Computed values

| formula | symmetry | case | theory | density of states within about 0.4 eV of the Fermi level [states/eV per atom] |
|---|---|---|---|---|
| Pt₉Ag₂Au₄ | P1̄ | - | SOGGA | 0.913 |
| MgRh₂Si | Fm3̄m | neutral magnesium vacancy, 32 atoms per supercell | GGA-PBEsol | 0.250 |